Simulation summary

DFT (r2SCAN) predicts that an O atom (bonded to 3 In; 3.34 Å from the defect) at an O vacancy with one H 3.3 Å away (charge -1; as H on metal; the missing O was bonded to 3 In and 1 Zn; the metals nearest to the vacant site are In at 1.8 Å, In at 1.9 Å, In at 2.0 Å, In at 3.4 Å and In at 3.5 Å) in amorphous indium zinc oxide with an atomic In:Zn ratio of 2:1 (remark: such values missed their lab check; a learned potential made the glass; metals trap two of the electrons, and in HSE06 such forms are almost never as stable as charge +1) has a quadrupole coupling C_Q of ¹⁷O of 3.42 MHz and a field-gradient asymmetry η of 0.40.
DFT (r2SCAN) gives an O atom (bonded to 2 Ga; 3.28 Å from the defect) at an O vacancy holding one H (charge +1; as H on metal; the missing O was bonded to 2 In and 1 Ga; nearest metals In at 1.9 Å, In at 2.1 Å, Ga at 2.8 Å, Zn at 3.3 Å and Ga at 3.4 Å) in amorphous In-Ga-Zn-O (In:Ga:Zn = 1:3:2) (remark: such values missed their lab check; a learned potential made the glass) a quadrupole coupling C_Q of ¹⁷O of -5.07 MHz and a field-gradient asymmetry η of 0.82.
LAK on r2SCAN geometries gives an O atom (bonded to 2 In and 1 Ga; 3.08 Å from the defect) at an O vacancy holding two H (charge 0; as two H on metals; the missing O was bonded to 2 In and 2 Ga; nearest metals Ga at 2.2 Å, Ga at 2.2 Å, In at 2.3 Å, In at 2.8 Å and In at 3.4 Å) in amorphous indium gallium oxide with an atomic In:Ga ratio of 1:1 (remark: such values missed their lab check; a learned potential made the glass) a quadrupole coupling C_Q of ¹⁷O of 5.45 MHz.
LAK on r2SCAN geometries gives an O atom (bonded to 2 Ga and 1 Zn; 3.52 Å from the defect) at an O vacancy holding one H (charge +1; as H on metal; the missing O was bonded to 2 Ga and 1 Zn; nearest metals Ga at 1.6 Å, Ga at 2.0 Å, Zn at 2.5 Å, Zn at 3.1 Å and Zn at 3.3 Å) in amorphous Ga-Zn oxide (Ga:Zn = 1:1) (remark: such values missed their lab check; a learned potential made the glass) a quadrupole coupling C_Q of ¹⁷O of 4.72 MHz.
HSE06 on r2SCAN geometries gives an O atom (bonded to 4 In; 3.48 Å from the defect) at interstitial H (charge -1; as H on metal; nearest metals In at 1.8 Å, In at 2.3 Å, In at 2.4 Å, In at 3.6 Å and In at 3.7 Å) in amorphous indium zinc oxide with an atomic In:Zn ratio of 5:1 (remark: such values missed their lab check; a learned potential made the glass; usually not the lowest form at this charge; includes a lasting rearrangement of the glass) a quadrupole coupling C_Q of ¹⁷O of 2.10 MHz.
DFT (r2SCAN) predicts that an O atom (bonded to 2 In and 2 Zn; 2.50 Å from the defect) at an O vacancy holding one H (charge -1; as H on metal; the missing O was bonded to 2 In and 2 Zn; nearest metals Zn at 1.7 Å, Zn at 2.0 Å, In at 2.1 Å, In at 2.1 Å and In at 3.1 Å) in amorphous In-Ga-Zn-O (In:Ga:Zn = 1:1:2) (remark: such values missed their lab check; a learned potential made the glass; it may ionize in a larger cell; metals trap two of the electrons, and in HSE06 such forms are almost never as stable as charge +1) has a quadrupole coupling C_Q of ¹⁷O of -1.98 MHz and a field-gradient asymmetry η of 0.79.
LAK on r2SCAN geometries gives an O atom (bonded to 2 In and 2 Zn; 3.67 Å from the defect) at an O vacancy holding one H (charge -1; as H on metal; the missing O was bonded to 2 In and 2 Zn; nearest metals Zn at 1.8 Å, In at 1.9 Å, In at 1.9 Å, Zn at 2.5 Å and Zn at 3.1 Å) in amorphous In-Ga-Zn-O (In:Ga:Zn = 5:1:6) (remark: such values missed their lab check; a learned potential made the glass; the structure isn't a minimum in HSE06; metals trap two of the electrons, and in HSE06 such forms are almost never as stable as charge +1) a quadrupole coupling C_Q of ¹⁷O of 2.81 MHz.
HSE06 on r2SCAN geometries gives an O atom (bonded to 2 In and 1 Ga at 1.84 to 2.17 Å) (the lower in coupling of 2 such) in amorphous In-Ga-Zn oxide (In:Ga:Zn = 4:1:1) (defect-free, quenched sample 6) (remark: such values missed their lab check; a learned potential made the glass) a quadrupole coupling C_Q of ¹⁷O of 5.02 MHz.
HSE06 on r2SCAN geometries gives an O atom (bonded to 1 In and 3 Zn; 3.69 Å from the defect) at an O vacancy holding two H (charge 0; as two H on metals; the missing O was bonded to 1 Ga and 3 Zn; nearest metals Ga at 1.6 Å, Zn at 2.1 Å, Zn at 2.2 Å, Zn at 2.7 Å and Zn at 3.4 Å) in amorphous In-Ga-Zn-O (In:Ga:Zn = 1:3:6) (remark: such values missed their lab check; a learned potential made the glass) a quadrupole coupling C_Q of ¹⁷O of -2.96 MHz.
DFT (r2SCAN) predicts that an O atom (bonded to 4 Zn at 1.95 to 2.01 Å) in amorphous Ga-Zn oxide (Ga:Zn = 1:2) (defect-free, quenched sample 6) (remark: such values missed their lab check; a learned potential made the glass) has a quadrupole coupling C_Q of ¹⁷O of 2.84 MHz and a field-gradient asymmetry η of 0.81.
HSE06 on r2SCAN geometries gives an O atom (bonded to 3 Ga at 1.79 to 1.93 Å) in glassy Ga2O3 (no defects, quench #7) (remark: such values missed their lab check; a learned potential made the glass; the sign means little, as η is near 1) a quadrupole coupling C_Q of ¹⁷O of -4.74 MHz.
LAK on r2SCAN geometries predicts that an O atom (bonded to 2 Ga and 1 Zn; 2.75 Å from the defect) (the lower in coupling of 2 such) at an O vacancy (charge 0; the missing O was bonded to 3 Ga; nearest metals Ga at 1.4 Å, Ga at 1.6 Å, Ga at 2.0 Å, Zn at 3.4 Å and Ga at 3.5 Å) in amorphous gallium zinc oxide with an atomic Ga:Zn ratio of 2:1 (remark: such values missed their lab check; a learned potential made the glass) has a quadrupole coupling C_Q of ¹⁷O of 4.53 MHz.